{"compound": "Σ3 (112) symmetric tilt grain boundary about the [1-10] axis in CsCl-type NiAl, with Mo substituting for Ni", "system": "2.49 at/nm² of solute", "method": "r2SCAN", "nearest-neighbor Mo-Al distance (shortest) [Å]": 2.50, "nearest-neighbor Mo-Ni distance (shortest) [Å]": 2.82, "net Bader charge of the Mo solute atom [e]": -2.46, "solute-induced expansion normal to the boundary (relative to the clean boundary) [Å]": 0.12}
{"compound": "L12 Al3Sc Σ5 (210)[001] STGB containing Mo substituted for Al", "system": "2.68 at/nm² of solute", "method": "r2SCAN", "nearest-neighbor Mo-Al distance (shortest) [Å]": 2.70, "nearest-neighbor Mo-Sc distance (shortest) [Å]": 2.92, "solute-induced expansion normal to the boundary (relative to the clean boundary) [Å]": -0.01}